Calculated properties

Calculations on K2W4O13 (dipotassium tetratungstate) in P6, #168 with r2SCAN yield a clamped-ion dielectric permittivity ε(∞) of 4.40, a wavenumber of the lowest optical phonon at the Γ point of 36 1/cm, a highest phonon frequency at Γ with the non-analytical term correction of 991 1/cm and an average frequency ω_avg of the polar lattice vibrations of 105 1/cm.